Computed values

Task: estimate the LAK on r2SCAN geometries result for an O atom (bonded to 2 In and 1 Ga; 3.98 Å from the defect) at interstitial H (charge -1; as a hydroxyl; nearest metals Zn at 2.3 Å, Ga at 2.4 Å, Zn at 2.7 Å, In at 2.8 Å and Ga at 2.8 Å) in amorphous In-Ga-Zn-O (In:Ga:Zn = 3:1:2) (remark: such values missed their lab check; a learned potential made the glass; it may ionize in a larger cell; metals trap two of the electrons, and in HSE06 such forms are almost never as stable as charge +1; includes a lasting rearrangement of the glass).
Answer: oxygen-17 quadrupolar coupling C_Q 5.36 MHz

Q: What does HSE06 on r2SCAN geometries give for an O atom (bonded to 3 Ga; 2.64 Å from the defect) at interstitial H (charge -1; as H on metal; nearest metals Ga at 1.5 Å, Ga at 3.0 Å, Ga at 3.1 Å, Ga at 3.1 Å and Ga at 3.2 Å) in amorphous Ga2O3 (remark: such values missed their lab check; a learned potential made the glass; usually not the lowest form at this charge)?
A: The oxygen-17 quadrupolar coupling C_Q is 6.53 MHz.

Task: estimate the HSE06 on r2SCAN geometries result for an O atom (bonded to 1 In, 1 Ga and 2 Zn; 3.51 Å from the defect) at an O vacancy (charge 0; the missing O was bonded to 2 In and 2 Zn; nearest metals Zn at 1.7 Å, In at 1.9 Å, In at 2.1 Å, Zn at 2.6 Å and Zn at 3.2 Å) in amorphous InGaZnO4 cooled from the melt at 270 K/ps (remark: such values missed their lab check; a learned potential made the glass).
Answer: oxygen-17 quadrupolar coupling C_Q 2.88 MHz

Q: What does DFT-r2SCAN give for an O atom (bonded to 2 In and 1 Ga at 1.82 to 2.17 Å) (the lower in coupling of 2 such) in amorphous In-Ga-Zn oxide (In:Ga:Zn = 2:1:1) (defect-free, quenched sample 5) (remark: such values missed their lab check; a learned potential made the glass)?
A: The oxygen-17 quadrupolar coupling C_Q is 4.66 MHz and the quadrupolar asymmetry parameter ηQ is 0.47.

Q: What does LAK on r2SCAN geometries give for an O atom (bonded to 4 Zn; 3.59 Å from the defect) at an O vacancy (charge 0; the missing O was bonded to 1 Ga and 2 Zn; nearest metals Ga at 1.4 Å, Zn at 1.6 Å, Zn at 2.2 Å, Ga at 3.1 Å and Ga at 3.5 Å) in amorphous gallium zinc oxide with an atomic Ga:Zn ratio of 1:1 (remark: such values missed their lab check; a learned potential made the glass)?
A: The oxygen-17 quadrupolar coupling C_Q is -2.39 MHz.

Q: What does DFT-r2SCAN give for an O atom (bonded to 2 In, 1 Ga and 1 Zn; 2.76 Å from the defect) at an O vacancy holding two H (charge 0; as two H on metals; the missing O was bonded to 3 In and 1 Ga; nearest metals Ga at 1.9 Å, In at 2.3 Å, In at 2.3 Å, In at 2.4 Å and In at 3.5 Å) in amorphous In-Ga-Zn oxide (In:Ga:Zn = 5:1:3) (remark: such values missed their lab check; a learned potential made the glass)?
A: The oxygen-17 quadrupolar coupling C_Q is 1.97 MHz and the quadrupolar asymmetry parameter ηQ is 0.13.

Q: What does LAK on r2SCAN geometries give for an O atom (bonded to 2 In and 1 Ga; 2.72 Å from the defect) at interstitial H (charge +1; as a hydroxyl; nearest metals In at 2.8 Å, Ga at 2.9 Å, In at 2.9 Å, In at 3.1 Å and In at 3.1 Å) in amorphous In-Ga oxide (In:Ga = 3:1) (remark: such values missed their lab check; a learned potential made the glass; includes a lasting rearrangement of the glass)?
A: The oxygen-17 quadrupolar coupling C_Q is 4.46 MHz.

Q: What does LAK on r2SCAN geometries give for an O atom (bonded to 4 In; 2.67 Å from the defect) at an O vacancy holding one H (charge -1; as H on metal; the missing O was bonded to 2 In and 2 Zn; nearest metals Zn at 1.8 Å, Zn at 1.9 Å, In at 2.1 Å, In at 2.5 Å and Zn at 3.6 Å) in amorphous In-Ga-Zn-O (In:Ga:Zn = 4:2:3) (remark: such values missed their lab check; a learned potential made the glass; it may ionize in a larger cell; metals trap two of the electrons, and in HSE06 such forms are almost never as stable as charge +1)?
A: The oxygen-17 quadrupolar coupling C_Q is 1.57 MHz.